Simulation summary

Task: estimate the LAK on r2SCAN geometries result for bulk ZnO (P63mc) in which arsenic occupies 2.78% of the zinc positions (impurity density 1.2×10²¹ cm⁻³) (periodic array of neutral dopants, at the undoped r2SCAN lattice, site symmetry m, no spin-orbit coupling) (remark: not checked against measurements; another form is close in energy, and other methods may prefer it).
Answer: E_F relative to the CB edge (undoped host, rigid bands, equal number of added electrons) 1.181 eV and DOS(E_F) of the pristine host under equivalent rigid-band electron doping 2e+21 per eV per cm³